Calculated properties

* bare Ru(0001) slab, N atom (in CH3N; bonded to C, and to 3 Ru of the surface) of the adsorbed product of the step NMe2* → NMe* + CH3* (earlier: NMe2 is adsorbed alone), surface coverage 0.99 nm⁻²: RPBE ΔSCF on r2SCAN+rVV10 geometries (remark: its lab check passed, but had no case like this; the product may have lower forms) Fermi-referenced N 1s XPS binding energy calibrated to a single measured peak 397.86 eV
* AlMe2Cl adsorbed on β-Si3N4(0001) with 6.0 Si-H and 6.0 NH per nm², associative (non-dissociative) adsorption at 0.67 nm⁻²: r2SCAN+rVV10 shortest interfacial Al-N bond, adsorbate Al to substrate N 2.13 Å, length of the shortest N-H···Cl H-bond, measured from the surface H atom to the acceptor 2.50 Å, largest change in Al-Cl bond length on adsorption 0.071 Å, largest change in Al-C bond length on adsorption 0.031 Å